Calculated properties

Al8NiSc2 (P4/mmm) by r2SCAN => ε2^inter(0.5 eV) 22, ε2^inter(0.75 eV) 24, ε2^inter(1 eV) 25, ε2^inter(1.25 eV) 22, ε2^inter(1.5 eV) 24, ε2^inter(2 eV) 26
AsMg2Pd5 (Pbam) by r2SCAN => ε2^inter(3 eV) 10, ε2^inter(5 eV) 6.1
ThAg2 (P6/mmm) by r2SCAN => ε2^inter(3 eV) 9.5, ε2^inter(5 eV) 6.4
CoGaGe (P4/nmm) by r2SCAN => ε2^inter(0.5 eV) 21, ε2^inter(0.75 eV) 21, ε2^inter(1 eV) 11, ε2^inter(1.25 eV) 11, ε2^inter(1.5 eV) 11, ε2^inter(2 eV) 14
Br12Rb3Sn4 (Im-3) by r²SCAN+rVV10 => ε2^inter(0.5 eV) 0.25, ε2^inter(0.75 eV) 0.14, ε2^inter(1 eV) 0.08, ε2^inter(1.25 eV) 0.05, ε2^inter(1.5 eV) 0.03, ε2^inter(2 eV) 0.14
CuInTe3Zr (Cmcm) by r²SCAN+rVV10 => ε2^inter(0.5 eV) 11, ε2^inter(0.75 eV) 12, ε2^inter(1 eV) 10, ε2^inter(1.25 eV) 10, ε2^inter(1.5 eV) 15, ε2^inter(2 eV) 20
MgPtTiZn (F-43m) by r2SCAN => ε2^inter(0.5 eV) 4.2, ε2^inter(0.75 eV) 31, ε2^inter(1 eV) 34, ε2^inter(1.25 eV) 57, ε2^inter(1.5 eV) 36, ε2^inter(2 eV) 16
BaGePd2 (Pmmn) by r2SCAN => ε2^inter(0.5 eV) 20, ε2^inter(0.75 eV) 34, ε2^inter(1 eV) 24, ε2^inter(1.25 eV) 19, ε2^inter(1.5 eV) 15, ε2^inter(2 eV) 12